| crystal | system | functional | remark | initial-state Ga 1s binding-energy shift (relative to its element's mean in the defect-free film) [eV] | initial-state Ga 1s binding-energy shift (relative to the same atom without the defect) [eV] |
|---|---|---|---|---|---|
| InGaZnO$_4$ (amorphous, quench rate = 3 K/ps) | Ga atom (bonded to 5 O; 2.31 Å from the defect) at an O vacancy holding two H (charge 0; as two H on metals; the missing O was bonded to 3 In and 1 Zn; nearest metals Zn at 1.9 Å, In at 2.2 Å, In at 2.2 Å, In at 2.3 Å and Ga at 3.1 Å) | r²SCAN | not checked against measurements; a learned potential made the glass; with the core hole its sign may differ | 0.07 | 0.06 |
| amorphous-phase Ga$_2$O$_3$ | Ga atom (bonded to 5 O; 2.95 Å from the defect) at interstitial H (charge -1; as a hydroxyl; nearest metals Ga at 2.4 Å, Ga at 2.4 Å, Ga at 2.8 Å, Ga at 3.0 Å and Ga at 3.3 Å) | r²SCAN | not checked against measurements; a learned potential made the glass; metals trap two of the electrons, and in HSE06 such forms are almost never as stable as charge +1; includes a lasting rearrangement of the glass; without the cell's charged background, about 0.2 eV higher per unit of positive charge; with the core hole its sign may differ | 0.01 | -0.06 |
| amorphous oxide with a metal composition of In:Ga:Zn = 1:1:2 | Ga atom (neighbours O at 1.87, 1.90, 1.93, 1.97 and 2.18 Å; nearest metal In at 2.94 Å; 2.25 Å from the defect) at interstitial H (charge +1; as a hydroxyl; nearest metals Ga at 2.3 Å, Zn at 2.4 Å, Zn at 2.5 Å, Zn at 2.6 Å and In at 3.1 Å) | r²SCAN | not checked against measurements; a learned potential made the glass; without the cell's charged background, about 0.2 eV higher per unit of positive charge; with the core hole its sign may differ | 0.20 | 0.56 |
| indium gallium oxide (amorphous, 3 In per 1 Ga) | Ga atom (bonded to 4 O; 2.79 Å from the defect) at interstitial H (charge -1; as a hydroxyl; nearest metals In at 2.7 Å, In at 2.7 Å, In at 2.7 Å, Ga at 2.8 Å and In at 3.2 Å) | r²SCAN | not checked against measurements; a learned potential made the glass; metals trap two of the electrons, and in HSE06 such forms are almost never as stable as charge +1; includes a lasting rearrangement of the glass; without the cell's charged background, about 0.2 eV higher per unit of positive charge; with the core hole its sign may differ | -0.14 | 0.23 |